Task: estimate the rev-vdW-DF2 result for CdO (space group Fm-3m) (-1.5% biaxial strain in the (110) plane).
Answer: frequency of the lowest Γ-point optical mode (negative values denote imaginary frequencies) 250.3 cm^-1

Task: estimate the PET-OMat-S (machine-learned potential) result for Sc3Rh3Fe2CoCd3 (space group Imm2).
Answer: heat of formation -0.21 eV/atom

Task: estimate the SevenNet-0 (machine-learned potential) result for Al<sub>3</sub>Ga<sub>2</sub>AgMg<sub>3</sub> (space group No. 189).
Answer: atomic volume 18.9 Å³/atom

Q: What does LDA give for ZrMgSi (space group P-6m2)?
A: The atomic volume is 17.5 Å³/atom.

Task: estimate the PBEsol result for Pb<sub>3</sub>SnC<sub>2</sub>Ge<sub>2</sub> (space group No. 25) (-1.6% (001) biaxial strain).
Answer: frequency of the lowest Γ-point optical mode (negative values denote imaginary frequencies) 21.35 cm^-1

Q: What does PBEsol give for ordered LiIn<sub>0.5</sub>Ga<sub>0.5</sub>Se<sub>2</sub> (space group No. 82) (+1% axial strain in the [001] direction)?
A: The strain-induced change in total energy is 0.181 meV per atom and the uniaxial stress (+ tensile, − compressive) is 0.242 GPa.

Q: What does SCAN give for ZrAg<sub>3</sub>NaSe<sub>4</sub> (space group No. 215)?
A: The electron effective mass is 0.28 m_0.

Q: What does HISS give for ordered Hg<sub>0.5</sub>Zn<sub>0.5</sub>Te (space group No. 122) (P = 4.5 GPa)?
A: The calculated band gap is 1.68 eV.

Task: estimate the HSE06 result for K3Cd2Cl7 (space group I4/mmm).
Answer: density 2.765 g/cc, mean nearest-neighbour (NN) spacing 2.760 angstrom, a-axis length 5.237 angstrom, c lattice constant 25.85 angstrom and mean distance between the K site and its first-shell neighbors 3.567 angstrom

Task: estimate the HISS result for anti-NiAs-type NbN (remark: without LO-TO splitting).
Answer: highest optical phonon frequency at Γ 723 cm^-1

Task: estimate the rVV10 result for In<sub>2</sub>Se<sub>3</sub> (space group No. 8).
Answer: highest Gamma-point phonon wavenumber of the calculated cell 198.3 cm^-1

Q: What does r²SCAN give for A15 V3Ga (space group Pm-3n) (on the lattice of V3Al)?
A: The near-Fermi-level density of states (DOS, window half-width ≈ 0.2 eV) is 1.227 states/eV per atom and the spin polarization near the Fermi level is -34.74 %.

Task: estimate the rMS-RPBEl result for Fe<sub>2</sub>As<sub>2</sub>O<sub>7</sub> (space group No. 12) (remark: doubtful: it includes the strain energy of another functional's geometry).
Answer: heat of formation -0.99 eV/atom

Q: What does PBEsol give for Rb<sub>2</sub>SiP<sub>2</sub> (space group No. 72)?
A: The calculated smallest direct gap is 1.717 eV.

Q: What does PET-OMAD-S (machine-learned potential) give for ZrHfCS (space group No. 187) (remark: without LO-TO splitting)?
A: The highest optical phonon frequency at Γ is 590 cm^-1.

Task: estimate the PET-OMat-S (machine-learned potential) result for TlRhNbLi (space group No. 216).
Answer: longitudinal sound speed in the polycrystalline material 4.393 km s⁻¹, aggregate shear-wave velocity V<sub>S</sub> 2.243 km s⁻¹ and Debye temperature (elastic) 294.3 K